Simulation summary

1. free-standing Hf0.5Zr0.5O2 slab (parent phase: monoclinic P21/c, orientation: (100), cation layers: 6), ordered in alternate Hf and Zr planes, surface peroxide formed by adding 2 O per face to a 27 Å² cell: r2SCAN+rVV10 (remark: not checked against measurements) magnitude of the lateral cation–anion polar displacement at the film's mid-thickness 0.025 Å, magnitude of the relative cation–anion displacement along the surface normal in the middle of the slab 0.000 Å